InGaZnO4 (IGZO) (space group P2/m, monoclinic), complex formed by the O vacancy and a N substitutional on O, Ga and Zn ordered in rows, charge -1, on the O site with 2 Ga at 1.88 to 2.15 Å and 2 Zn at 1.97 Å and the O site with 2 Ga at 1.90 Å and 2 Zn at 1.99 to 2.34 Å, atom: Ga with 1 N at 1.86 Å and 3 O at 1.86 to 1.89 Å, 1.9 Å from the defect / r2SCAN ΔSCF (remark: such values missed their lab check, which had only other elements) / Ga 2p core-level shift (CLS) referenced to the ideal bulk crystal: -0.79 eV / Ga 2p initial-state CLS vs. defect-free bulk: -0.57 eV / ΔEB(Ga 2p) due to final-state effects (vs. the pristine host): -0.22 eV
amorphous oxide with a metal composition of In:Ga:Zn = 1:3:2, Ga atom (neighbours O at 1.78, 1.83, 1.88 and 2.04 Å; nearest metal Ga at 2.85 Å; 3.0 Å from the defect) at an O vacancy (charge +2; the missing O was bonded to 1 In and 2 Ga; nearest metals Ga at 2.2 Å, In at 2.6 Å, Ga at 3.0 Å, Zn at 3.4 Å and In at 3.5 Å) / LAK ΔSCF on r2SCAN geometries (remark: not checked against measurements; a learned potential made the glass; includes a lasting rearrangement of the glass; without the cell's charged background, about 0.2 eV higher per unit of positive charge) / Ga 2p BE shift vs. mean Ga BE of the defect-free film: 0.68 eV
amorphous oxide with a metal composition of In:Ga:Zn = 4:1:1, Ga atom (with a share of the trapped electrons; neighbours O at 1.88, 1.88 and 1.90 Å; nearest metal In at 2.77 Å; 1.32 Å from the defect) at an O vacancy (charge 0; the missing O was bonded to 2 In, 1 Ga and 1 Zn; nearest metals Ga at 1.3 Å, In at 2.0 Å, In at 2.4 Å, Zn at 2.5 Å and In at 3.5 Å) / r2SCAN ΔSCF (remark: not checked against measurements; a learned potential made the glass) / Ga 2p BE shift vs. mean Ga BE of the defect-free film: -0.09 eV
amorphous In-Ga-Zn oxide (In:Ga:Zn = 2:3:1), metal atom (of those within 4 Å) whose 1s level changes most at interstitial H (charge +1) / r2SCAN ΔSCF (remark: not checked against measurements; a learned potential made the glass; without the cell's charged background, about 0.2 eV higher per unit of positive charge) / Ga 2p XPS binding-energy shift from the element's average in the defect-free film (mean over 5 Ga-occupied sites): 0.31 eV / Ga 2p XPS binding-energy shift from the element's average in the defect-free film (lowest of 5 sites occupied by Ga): -0.05 eV / Ga 2p core-level shift (CLS) from the mean Ga 2p BE of the defect-free film, maximum across the 5 sites that are Ga: 0.52 eV
monoclinic gallium(III) oxide, complex formed by H in an interstitial position and a F substitutional on O, charge 0, on the O site with 3 Ga at 1.84 to 1.94 Å, atom: Ga with 1 H at 1.61 Å, 3 O at 1.86 to 1.89 Å and 1 F at 2.08 Å, 1.6 Å from the defect / HSE06 ΔSCF on r2SCAN geometries (remark: such values missed their lab check, which had only other elements) / Ga 2p BE shift referenced to the same crystallographic site in the pristine host: -0.22 eV / ΔEB(Ga 2p) relative to the perfect-crystal Ga site average: -0.18 eV
amorphous oxide with a metal composition of In:Ga:Zn = 2:1:2, Ga atom (neighbours O at 1.89, 1.90, 1.93 and 1.96 Å; H at 1.74 Å; nearest metal Zn at 2.78 Å; 1.74 Å from the defect) at interstitial H (charge -1; as H on metal; nearest metals Ga at 1.7 Å, Ga at 1.8 Å, In at 2.7 Å, Zn at 3.0 Å and Ga at 3.3 Å) / HSE06 ΔSCF on r2SCAN geometries (remark: not checked against measurements; a learned potential made the glass; usually not the lowest form at this charge; without the cell's charged background, about 0.2 eV higher per unit of positive charge) / Ga 2p BE shift vs. mean Ga BE of the defect-free film: -0.08 eV
amorphous oxide with a metal composition of In:Ga:Zn = 4:2:3, metal with a share of the trapped electrons at an O vacancy (charge 0) / LAK ΔSCF on r2SCAN geometries (remark: not checked against measurements; a learned potential made the glass; some sites may ionize in a larger cell) / Ga 2p XPS binding-energy shift from the element's average in the defect-free film (mean over 9 Ga-occupied sites): -0.31 eV / Ga 2p XPS binding-energy shift from the element's average in the defect-free film (lowest of 9 sites occupied by Ga): -0.60 eV / Ga 2p core-level shift (CLS) from the mean Ga 2p BE of the defect-free film, maximum across the 9 sites that are Ga: -0.07 eV / 1-sigma scatter of the Ga 2p core-electron binding energy shift (ΔCEBE) across 9 sites where the atom concerned is gallium: 0.20 eV
a-Ga-Zn-O (cation ratio Ga:Zn = 1:5), metal with a share of the trapped electrons at an O vacancy (charge 0) / HSE06 ΔSCF on r2SCAN geometries (remark: not checked against measurements; a learned potential made the glass) / Ga 2p XPS binding-energy shift from the element's average in the defect-free film (mean over 4 Ga-occupied sites): -0.24 eV / Ga 2p XPS binding-energy shift from the element's average in the defect-free film (lowest of 4 sites occupied by Ga): -0.90 eV / Ga 2p core-level shift (CLS) from the mean Ga 2p BE of the defect-free film, maximum across the 4 sites that are Ga: 0.08 eV / 1-sigma scatter of the Ga 2p core-electron binding energy shift (ΔCEBE) across 4 sites where the atom concerned is gallium: 0.46 eV / Zn 2p XPS binding-energy shift from the element's average in the defect-free film (mean over 10 Zn-occupied sites): 0.25 eV / Zn 2p XPS binding-energy shift from the element's average in the defect-free film (lowest of 10 sites occupied by Zn): -0.57 eV